Simulation summary

With OFR2, we obtain for CoAg (P-3m1, #164) (remark: doubtful: it includes the strain energy of another functional's geometry) an E_form of 0.36 eV per atom. With r²SCAN, we obtain for La2Pd6Al (P-3m1, #164) an E_form of -0.89 eV per atom. Calculations on Y8TeSeS6 (Immm, #71) with PET-MAD-S 1.6 (machine-learned potential) yield an E_form of -2.15 eV per atom. Calculations on MgZrTiO5 (Cmc21, #36) with revTPSS (remark: doubtful: it includes the strain energy of another functional's geometry) yield an E_form of -3.10 eV per atom. With GGA-PBEsol, we obtain for Ta2W3Mo2 (C2/m, #12) an E_form of -0.11 eV per atom. Calculations on Ca3Mg3In2Ga (P-62m) with GGA-PBEsol yield an E_form of -0.37 eV per atom. With r²SCAN, we obtain for Y6SiSe3S2 (C2/m, #12) an E_form of -2.00 eV per atom. Calculations on MgTiN2 (R-3m) with HSE06 yield an E_form of -1.46 eV per atom. With PET-OMat-S (machine-learned potential), we obtain for Ba2Au5Sb3 (P-4m2) an E_form of -0.45 eV per atom. Calculations on ZrW2 (P63/mmc, #194) with PET-OMat-S (machine-learned potential) yield an E_form of -0.12 eV per atom. With SevenNet-l3i5 (machine-learned potential), we obtain for Mn3WFe2B4 (Amm2, #38) an E_form of -0.38 eV per atom. With GGA-PBEsol, we obtain for MoPd3Se8 (R-3, #148) an E_form of -0.32 eV per atom. Calculations on LaYTa2O8 (C2, #5) with LDA (remark: doubtful: it includes the strain energy of another functional's geometry) yield an E_form of -3.60 eV per atom. With BEEF-vdW, we obtain for Ti2Ru4Ni2AlSi3 (I4mm, #107) (remark: doubtful: it includes the strain energy of another functional's geometry) an E_form of -0.60 eV per atom. Calculations on ScPd6Ga2 (C2/m) with PET-OMAD-S (machine-learned potential) yield an E_form of -0.67 eV per atom. With PET-OMat-S (machine-learned potential), we obtain for Fe3CuSb4Te4 (Pm, #6) (remark: not the ground state) an E_form of 0.20 eV per atom. With LDA, we obtain for In2Te2S3 (C2/m) (remark: doubtful: it includes the strain energy of another functional's geometry) an E_form of -0.29 eV per atom. With SOGGA, we obtain for Sc4Al2As5Se (P1, #1) an E_form of -0.98 eV per atom. With GGA-PBEsol, we obtain for GeSi5 (P21/m, #11) an E_form of 0.01 eV per atom. Calculations on Sr4PbSe5 (I4/m, #87) with HSE06 yield an E_form of -1.93 eV per atom. With HSE06, we obtain for YBiNb2O8 (I-4, #82) an E_form of -2.77 eV per atom. With rSCAN, we obtain for MgHg2Zn3Te6 (Cm) (remark: doubtful: it includes the strain energy of another functional's geometry) an E_form of -0.50 eV per atom. Calculations on LaPtI (P-3m1) with rVV10 yield an E_form of -1.49 eV per atom. Calculations on Li3Al2GaO6 (Cm, #8) with RPA@r2SCAN yield an E_form of -2.52 eV per atom.